Computed values

manganese gallium nitride (Mn3GaN) in Pm-3m, cubic; DFT-r2SCAN; density of states within about 0.2 eV of the Fermi level 0.686 states/eV per atom; spin polarisation near the Fermi level -35.89 %; largest spin moment on one atom 2.866 μB [experimental value: ordered moment = 2.34 μB (cubic, for Mn, 4.2 K)]